{"formula": "polycrystalline bcc W interconnect line with a 1 nm nonconducting liner", "case": "trench twice as deep as wide, 295 K, diffuse walls, no grain boundaries", "xc": "LAK + a Boltzmann-Landauer line model", "remark": "not checked against measurements; some of the line model's inputs missed their lab checks", "R/L at 12 nm trench width [Ω/μm]": 586}
{"formula": "polycrystalline NiSi (MnP structure) interconnect line with a 1 nm insulating liner", "case": "trench twice as deep as wide, 295 K, diffuse walls, grains as long as the conductor is wide", "xc": "PBEsol + a Boltzmann-Landauer line model", "remark": "not checked against measurements; some of the line model's inputs missed their lab checks; the grain boundaries' resistance may not be converged; the grain boundaries' resistance may depend on the cell", "R/L at 8 nm trench width [Ω/μm]": 6390, "R/L at 10 nm trench width [Ω/μm]": 2990, "R/L at 15 nm trench width [Ω/μm]": 831, "R/L at 20 nm trench width [Ω/μm]": 356, "R/L at 50 nm trench width [Ω/μm]": 30.9, "R/L at 12 nm trench width [Ω/μm]": 1660}
{"formula": "polycrystalline fcc Ir interconnect line with 2 nm of nonconducting liner", "case": "trench twice as deep as wide, 295 K, diffuse walls, grains as long as the conductor is wide", "xc": "r²SCAN + a Boltzmann-Landauer line model", "remark": "not checked against measurements; some of the line model's inputs missed their lab checks; the functionals differ widely on the bulk resistivity", "R/L at 10 nm trench width [Ω/μm]": 1740, "R/L at 15 nm trench width [Ω/μm]": 403, "R/L at 20 nm trench width [Ω/μm]": 164, "R/L at 50 nm trench width [Ω/μm]": 14.4}
{"formula": "polycrystalline C11b WSi2 interconnect line with a 2 nm nonconducting liner", "case": "trench twice as deep as wide, 295 K, diffuse walls, grains as long as the conductor is wide", "xc": "PBEsol + spin-orbit coupling + a Boltzmann-Landauer line model", "remark": "not checked against measurements; some of the line model's inputs missed their lab checks; the grain boundaries' resistance may depend on the cell; the grain boundaries' resistance may not be converged; another form of a grain boundary would change it", "R/L at 10 nm trench width [Ω/μm]": 32400, "R/L at 15 nm trench width [Ω/μm]": 6430, "R/L at 20 nm trench width [Ω/μm]": 2310, "R/L at 50 nm trench width [Ω/μm]": 125}